Simulation summary

1. Mn2Ru4SbAs [P4/mmm]: TM (remark: doubtful: it includes the strain energy of another functional's geometry) enthalpy of mixing ΔH_mix from the Fm3̄m end members MnRu₂Sb and MnRu₂As 7.778 meV atom⁻¹